DFT results

Crystal  System  Theory  Remark  Segregation energy from an interstitial site in bulk Cu (negative if bound) (most stable site) [eV]
C at the Cu Σ11 (113) symmetric tilt GB with [1-10] tilt axis (fcc)  one solute atom per 0.85 nm²  RPBE  the same calculation in r2SCAN missed its lab check  -0.54